Computed values

At the HSE06 ΔSCF on r2SCAN geometries level, the metal atom (of those within 4 Å) whose 1s level changes most at interstitial H (charge +1) in amorphous In-Ga oxide (In:Ga = 1:1) (remark: not checked against measurements; a learned potential made the glass; some sites include a lasting rearrangement of the glass) shows a scatter (1σ) of the core-level Ga 2p binding-energy shift (over 13 sites where that is Ga) of 0.28 eV and a scatter (1σ) of the core-level In 3d binding-energy shift (over 19 sites where that is In) of 0.26 eV.

At the PBEsol on HSE06 geometries level, a H–Ga defect pair (H_{i}–Ga_{Si}) in zincblende Si0.5Ge0.5 (F-43m, No. 216) (an ordered alloy, charge -1, spin 1/2, about Cs symmetry, nucleus: Ge with 1 H at 1.72 Å, 2 Si at 2.36 Å and 1 Ga at 2.40 Å, 3.29 Å from the atom with the most spin) (remark: this charge is never the stable one; probably depends on the cell's size; the isotropic part lacks core polarization) shows an isotropic ⁷³Ge hyperfine coupling a of -18.4 MHz and an axial ⁷³Ge hyperfine coupling b (A∥ = a + 2b) of -5.78 MHz.

At the ωB97X-D3(BJ) level, the product complex of the gas-phase ligand exchange Ti(N(CH3)2)4 + AlI3 → Ti(N(CH3)2)3I + Al(N(CH3)2)I2 (singlet) shows a Ti-N distance (bond that the reaction breaks) of 2.24 Å, a Ti-N Mayer bond order (bond that the reaction breaks) of 0.44, a Al-I distance (bond that the reaction breaks) of 5.05 Å, a Al-I Mayer bond order (bond that the reaction breaks) of 0.00, a Ti-I distance (bond that the reaction forms) of 2.69 Å and a Ti-I Mayer bond order (bond that the reaction forms) of 1.10.

According to ωB97M-V/C-PCM//B3LYP-D4, the aqueous cleavage of the Al-O bond of [Al(OH)3-OSi(OH)3]⁻ (a cluster model of a silicate of Al) by HF with H3O⁺ (3 further explicit waters, etchant at 1 mol/L, its parts already together, a path on which the metal first binds the new group) (remark: this method missed its lab check; the metal has fewer neighbors than in many solids, so may react far more easily than its film; the metal may hold too few waters; ωB97M-V's barriers on metals are below measured ones; forms with a further bridge, which can be much lower, were left out) has a Gibbs energy barrier at 25 °C (largest rise from the reactants or any minimum reached first) of 46.2 kJ/mol and a log10 of the Eyring rate per bond in s⁻¹ (25 °C, 1 mol/L of preassociated etchant) of 4.7.